## GaAlTe2 (P-6m2, No. 187), Zn_Ga center, substitution level 1/8
MN15 results
remark: doubtful
calculated widest gap near the Fermi level: 0.686 eV
net spin moment of the cell: 0.500 μB
largest spin moment on one atom: 0.069 μB

## MgHgZnTe3 (Cm)
HSE06 results
calculated widest gap near the Fermi level: 1.611 eV
calculated gap between filled and empty levels: 1.611 eV